{"formula": "Sr5Zn4In", "sg": "No. 123", "xc": "DFT (r2SCAN)", "states at the Fermi level [per eV per atom]": 0.67}